First-principles data

| formula | system | functional | remark | result |
|---|---|---|---|---|
| hydroxylated monoclinic HfO2(001), with 7.6 bridging OH per nm² | band of the bend of OH bonded to two Hf (mixed with the antisymmetric Hf-O stretch of O bonded to three Hf; the 3rd highest in wavenumber of 4 such; 2 modes per cell) at the reacting site after the step O-H* + O-HfCl3* → (O)2HfCl2* + HCl (earlier: HfCl4 binds at O-H and loses Cl as HCl; one surface proton had also moved), 1.1 nm² cell | r2SCAN+rVV10 | such values missed their lab check in r2SCAN+rVV10; the product may have lower forms | harmonic vibrational frequency of the band's lowest mode 726 cm-1; maximum harmonic wavenumber among the band's modes 741 cm-1 |
| α-cristobalite SiO2(101) with 4.9 single silanols per nm² | band of the bend of CH bonded to two C and Hf (mixed with the C-C stretch of CH bonded to two C and Hf; the highest in wavenumber of 6 such; 4 modes per cell) at the reacting site after the step O-H* + HfCp2Me2 → O-Hf(C5H5)2Me* + CH4, 1.6 nm² cell | r2SCAN+rVV10 | such values missed their lab check in r2SCAN+rVV10; the product may have lower forms | harmonic vibrational frequency of the band's lowest mode 1461 cm-1; maximum harmonic wavenumber among the band's modes 1472 cm-1 |
| GaN(10-10), clean surface | band of the antisymmetric Si-C stretch of CH3 bonded to Si (mixed with the rock of CH3 bonded to Si; the higher in wavenumber of 2 such; 2 modes per cell) at the reacting site after the step SiMe3(NMe2) → SiMe3* + NMe2*, 1.0 nm² cell | r2SCAN+rVV10 | the product may have lower forms | harmonic vibrational frequency of the band's lowest mode 686 cm-1; maximum harmonic wavenumber among the band's modes 698 cm-1 |
| β-Si3N4(0001) with 6.0 NH2/nm² and 6.0 NH/nm² | band of the Si-N stretch of NH2 bonded to Si (mixed with the motion of the slab's own bonds; 4 modes per cell) at the reacting site before the step N-H* + HfCl4 → N-HfCl3* + HCl, 1.5 nm² cell | r2SCAN+rVV10 | such values missed their lab check in r2SCAN+rVV10 | harmonic vibrational frequency of the band's lowest mode 825 cm-1; maximum harmonic wavenumber among the band's modes 844 cm-1; harmonic wavenumber ν̃ probed by a surface-normal electric field 843 cm-1; harmonic wavenumber for an electric field parallel to the surface 834 cm-1 |